Computed values

Calculations on Pt2InAs (space group Pmn21) with LDA yield a compression modulus of 161 GPa.
With MS2, we obtain for Al-site Ge in B2 NiAl (sublattice concentration 1/16) a mean density of states in a window of roughly ±0.4 eV centred on EF of 0.429 states/eV per atom.
With r2SCAN, we obtain for the (001) surface of rock-salt CaO (space group Fm-3m) (7.2 Å film) an ionisation energy of 4.2 eV.
With r2SCAN, we obtain for PdCo2Mn (space group P4mm, no. 99) a theoretical band gap Eg of 0.0 eV.